First-principles data

At the DFT-r2SCAN level, Ho2CoIn8 (P4/mmm) shows a G-modulus of 36.2 GPa, a modulus of elasticity in tension of 92.1 GPa, a Poisson coefficient of 0.27, a crystallographic density D_x of 8.72 g/cm^3, a bulk modulus under hydrostatic loading of 67.0 GPa and a universal anisotropy factor A_U of 0.08.
According to DFT-r2SCAN, orthorhombic CrWZr (Imma, No. 74) has a G-modulus of 65.7 GPa, a modulus of elasticity in tension of 173 GPa, a Poisson coefficient of 0.32, a crystallographic density D_x of 10.6 g/cm^3, a bulk modulus under hydrostatic loading of 151 GPa and a universal anisotropy factor A_U of 0.24.
At the DFT-r2SCAN level, monoclinic As2BiS3Sc6 (C2/m, No. 12) shows a G-modulus of 57.8 GPa, a modulus of elasticity in tension of 142 GPa, a Poisson coefficient of 0.23, a crystallographic density D_x of 4.98 g/cm^3, a bulk modulus under hydrostatic loading of 88.2 GPa and a universal anisotropy factor A_U of 0.40.
According to DFT-r2SCAN, monoclinic PtRh6 (C2/m, No. 12) has a G-modulus of 153 GPa, a modulus of elasticity in tension of 388 GPa, a Poisson coefficient of 0.27, a crystallographic density D_x of 13.8 g/cm^3, a bulk modulus under hydrostatic loading of 282 GPa and a universal anisotropy factor A_U of 0.25.
According to DFT-r2SCAN, orthorhombic GeRh2Sb (Pmc21, No. 26) has a G-modulus of 76.5 GPa, a modulus of elasticity in tension of 197 GPa, a Poisson coefficient of 0.29, a crystallographic density D_x of 9.76 g/cm^3, a bulk modulus under hydrostatic loading of 153 GPa and a universal anisotropy factor A_U of 0.22.
At the DFT-r2SCAN level, hexagonal In3IrPd2Y3 (P-62m, No. 189) shows a G-modulus of 26.6 GPa, a modulus of elasticity in tension of 73.4 GPa, a Poisson coefficient of 0.38, a crystallographic density D_x of 8.63 g/cm^3, a bulk modulus under hydrostatic loading of 99.2 GPa and a universal anisotropy factor A_U of 0.92.
At the DFT-r2SCAN level, Y2ZnO4 (C2/m) shows a G-modulus of 59.4 GPa, a modulus of elasticity in tension of 155 GPa, a Poisson coefficient of 0.30, a crystallographic density D_x of 5.18 g/cm^3, a bulk modulus under hydrostatic loading of 123 GPa and a universal anisotropy factor A_U of 0.80.
According to DFT-r2SCAN, tetragonal AuGe2MgSr (I-4m2, No. 119) has a G-modulus of 40.2 GPa, a modulus of elasticity in tension of 100 GPa, a Poisson coefficient of 0.25, a crystallographic density D_x of 6.95 g/cm^3, a bulk modulus under hydrostatic loading of 66.1 GPa and a universal anisotropy factor A_U of 0.14.
According to DFT-r2SCAN, ErRhSi (Pnma) has a G-modulus of 70.8 GPa, a modulus of elasticity in tension of 182 GPa, a Poisson coefficient of 0.28, a crystallographic density D_x of 9.44 g/cm^3, a bulk modulus under hydrostatic loading of 140 GPa and a universal anisotropy factor A_U of 0.52.
According to r²SCAN+U, monoclinic CrO6SbZn2 (P21/m, No. 11) has a G-modulus of 97.4 GPa, a modulus of elasticity in tension of 252 GPa, a Poisson coefficient of 0.29, a crystallographic density D_x of 6.49 g/cm^3, a bulk modulus under hydrostatic loading of 202 GPa and a universal anisotropy factor A_U of 0.11.
At the r²SCAN+U level, rhombohedral CaLa2MnO6 (R-3, No. 148) shows a G-modulus of 54.3 GPa, a modulus of elasticity in tension of 144 GPa, a Poisson coefficient of 0.33, a crystallographic density D_x of 5.97 g/cm^3, a bulk modulus under hydrostatic loading of 138 GPa and a universal anisotropy factor A_U of 2.0.
According to r²SCAN+rVV10, orthorhombic Cs2InKSb2 (Ibam, No. 72) has a G-modulus of 7.4 GPa, a modulus of elasticity in tension of 19.2 GPa, a Poisson coefficient of 0.29, a crystallographic density D_x of 4.37 g/cm^3, a bulk modulus under hydrostatic loading of 15.1 GPa and a universal anisotropy factor A_U of 1.2.
According to DFT-r2SCAN, rhombohedral AuPt3Sb8 (R-3, No. 148) has a G-modulus of 55.2 GPa, a modulus of elasticity in tension of 141 GPa, a Poisson coefficient of 0.28, a crystallographic density D_x of 10.3 g/cm^3, a bulk modulus under hydrostatic loading of 106 GPa and a universal anisotropy factor A_U of 0.40.
At the DFT-r2SCAN level, monoclinic AsCo2PZr4 (Pm, No. 6) shows a G-modulus of 83.7 GPa, a modulus of elasticity in tension of 210 GPa, a Poisson coefficient of 0.25, a crystallographic density D_x of 7.10 g/cm^3, a bulk modulus under hydrostatic loading of 142 GPa and a universal anisotropy factor A_U of 0.25.
According to DFT-r2SCAN, rhombohedral Co3Sc4 (R-3m, No. 166) has a G-modulus of 46.9 GPa, a modulus of elasticity in tension of 117 GPa, a Poisson coefficient of 0.25, a crystallographic density D_x of 4.93 g/cm^3, a bulk modulus under hydrostatic loading of 78.4 GPa and a universal anisotropy factor A_U of 1.2.
At the DFT-r2SCAN level, tetragonal CaCo2GeP (I4mm, No. 107) shows a G-modulus of 75.3 GPa, a modulus of elasticity in tension of 181 GPa, a Poisson coefficient of 0.20, a crystallographic density D_x of 5.79 g/cm^3, a bulk modulus under hydrostatic loading of 98.4 GPa and a universal anisotropy factor A_U of 0.41.
At the DFT-r2SCAN level, Y2GaGe2 (P4/mbm) shows a G-modulus of 24.6 GPa, a modulus of elasticity in tension of 66.3 GPa, a Poisson coefficient of 0.35, a crystallographic density D_x of 6.01 g/cm^3, a bulk modulus under hydrostatic loading of 72.1 GPa and a universal anisotropy factor A_U of 9.9.
At the DFT-r2SCAN level, tetragonal B2Ta2V (P4/mbm, No. 127) shows a G-modulus of 210 GPa, a modulus of elasticity in tension of 503 GPa, a Poisson coefficient of 0.20, a crystallographic density D_x of 12.4 g/cm^3, a bulk modulus under hydrostatic loading of 278 GPa and a universal anisotropy factor A_U of 0.07.
According to DFT-r2SCAN, orthorhombic La6Mg5Sn (Cmmm, No. 65) has a G-modulus of 20.9 GPa, a modulus of elasticity in tension of 52.8 GPa, a Poisson coefficient of 0.26, a crystallographic density D_x of 4.74 g/cm^3, a bulk modulus under hydrostatic loading of 37.2 GPa and a universal anisotropy factor A_U of 2.8.
At the DFT-r2SCAN level, tetragonal AsCuGa2S2 (I-4m2, No. 119) shows a G-modulus of 40.8 GPa, a modulus of elasticity in tension of 105 GPa, a Poisson coefficient of 0.28, a crystallographic density D_x of 4.74 g/cm^3, a bulk modulus under hydrostatic loading of 79.6 GPa and a universal anisotropy factor A_U of 0.67.
According to r²SCAN+U, NiB4O7 (Cmcm) has a G-modulus of 148 GPa, a modulus of elasticity in tension of 368 GPa, a Poisson coefficient of 0.24, a crystallographic density D_x of 3.97 g/cm^3, a bulk modulus under hydrostatic loading of 232 GPa and a universal anisotropy factor A_U of 0.17.
According to r²SCAN+rVV10, cubic AgAt (F-43m, No. 216) has a G-modulus of 3.6 GPa, a modulus of elasticity in tension of 10.5 GPa, a Poisson coefficient of 0.44, a crystallographic density D_x of 7.03 g/cm^3, a bulk modulus under hydrostatic loading of 30.1 GPa and a universal anisotropy factor A_U of 2.2.
At the DFT-r2SCAN level, Nb2V5W4 (P-1) shows a G-modulus of 65.9 GPa, a modulus of elasticity in tension of 180 GPa, a Poisson coefficient of 0.37, a crystallographic density D_x of 11.8 g/cm^3, a bulk modulus under hydrostatic loading of 228 GPa and a universal anisotropy factor A_U of 0.48.
According to r²SCAN+U+rVV10, rhombohedral Ag6Br12Ni (R-3, No. 148) has a G-modulus of 10.3 GPa, a modulus of elasticity in tension of 28.4 GPa, a Poisson coefficient of 0.37, a crystallographic density D_x of 5.57 g/cm^3, a bulk modulus under hydrostatic loading of 35.6 GPa and a universal anisotropy factor A_U of 0.46.